Simulation summary

We ran r²SCAN on tetragonal AuAlSn (P4/nmm) and found that its ΔE_f is -0.18 eV per atom.
When monoclinic Th₄GeAsTe₂ (P2/m) is calculated with r²SCAN+rVV10, the ΔE_f is -1.31 eV per atom.
We ran r²SCAN on rhombohedral Y₃Ni₈Ir (R3̄m) and found that its ΔE_f is -0.42 eV per atom.
We ran r²SCAN on cubic ThCoBi (F4̄3m) and found that its ΔE_f is -0.44 eV per atom.
When hexagonal Co₃InSn₅ (P6/mmm) is calculated with r²SCAN, the ΔE_f is 0.15 eV per atom.
We ran r²SCAN+rVV10 on triclinic C₂₄H₂₂CuN₄O₈ (P1̄) and found that its ΔE_f is -0.33 eV per atom.
When tetragonal Hf₂TiIn (I4/mmm) is calculated with r²SCAN, the ΔE_f is -0.17 eV per atom.
When orthorhombic TbPd₂Si (Pnma) is calculated with r²SCAN, the ΔE_f is -1.02 eV per atom.